the Σ9 (111)/(-1-15)[1-10] asymmetric tilt grain boundary in CsCl-type RuAl was studied in PBEsol + Landauer transport (remark: the same calculation in r2SCAN missed its lab check on pure metals' clean boundaries), where its RA product equals 1.30 fΩ m², its mean electron reflection probability for incidence from the (111) grain equals 64.7 %, its mean electron reflection probability for incidence from the (-1-15) grain equals 62.5 % and its Landauer G/A equals 0.4890 ×10¹⁵ S/m². Within rev-vdW-DF2//r2SCAN+rVV10, the etch step (*O)3SiCl + HF(g) + H2O(g) → (*O)3SiF + HCl(g) + H2O(g) (HF replacing Cl, with H2O as the proton's relay) on α-cristobalite SiO2(101) with 4.9 Cl per nm² (1.63 nm² cell) (remark: not checked against measurements) is found to have a combined adsorption energy E_ads of both molecules in the pre-reaction complex (negative if favourable) of -0.74 eV, a reaction energy from separated reactants to separated products of -0.47 eV, a ΔE_rxn from isolated reactants to adsorbed products (before desorption) of -1.04 eV and a combined desorption energy of the two volatile products of 0.57 eV. Within ωB97M-V//ωB97X-D3(BJ), the gas-phase dissociation TaCl4(NHMe)⁺ → TaCl3(NHMe) + Cl⁺ (remark: not checked against measurements) is found to have a ΔE of dissociation at 0 K of 7.88 eV. Within ωB97M-V//ωB97X-D3(BJ), the gas-phase dissociative ionization e⁻ + Ta(NEtMe)2 → Ta(NEtMe) + NEtMe⁺ (rearranged) + 2 e⁻ (remark: not checked against measurements) is found to have a thermochemical reaction threshold ΔE(0 K) of 9.11 eV.